Computed values

We ran DD-PBE0 on one Cl atom replacing one O atom in a-InGaZnO4 (at an O site originally bonded to Zn at 1.91 Å, In at 2.16 Å, In at 2.16 Å, In at 2.29 Å) (remark: a learned potential made the glass; not checked against measurements; one site in one model) and found that its ΔE for filling V_O with ½Cl2 (q = 0 → +1, E_F = E_CBM, negative if favorable) is -0.94 eV and its ΔE for filling V_O with ½Cl2 (q = +2 → +1, E_F = E_CBM, negative if favorable) is -2.66 eV.